{"formula": "Mg2Sc2MnS6", "sg": "C2/m", "case": "(110) surface, 5.2 Å film", "xc": "HSE06", "calculated band gap [eV]": 2.40}
{"formula": "ScMoB₂(010) slab", "sg": "Amm2, No. 38", "case": "4.9 Å thick layer", "xc": "rev-vdW-DF2", "density of states within about 0.2 eV of the Fermi level [states/eV per atom]": 0.956}
{"formula": "HgTl₂SnI₄(010) slab", "sg": "C2/m, No. 12", "case": "11.6 Å thick layer", "xc": "HSE06", "electron affinity [eV]": 3.36}
{"formula": "Co₂NiB", "sg": "C2, No. 5", "case": "Pd on the Ni site, 1/8 substitution", "xc": "PBEsol", "substitution energy [eV]": 0.83}
{"formula": "BaMg₂S₃(010) slab", "sg": "Immm, No. 71", "case": "12.9 Å thick layer", "xc": "TPSS", "remark": "doubtful: it includes the strain energy of another functional's geometry", "surface energy [J/m²]": 0.42}
{"formula": "La2SeSTe4", "case": "sheet", "xc": "PBEsol", "work function [eV]": 4.83}
{"formula": "Sr₂Pd₃AuGa₄", "sg": "P-4m2, No. 115", "case": "Cd on the Ga site (site 1 of 3), 1/16 substitution", "xc": "HSE06", "density of states within about 0.4 eV of the Fermi level [states/eV per atom]": 0.410}
{"formula": "TiVO₄", "sg": "C2/m, No. 12", "xc": "r2SCAN", "remark": "doubtful", "mean electron mass [electron masses]": 5.08}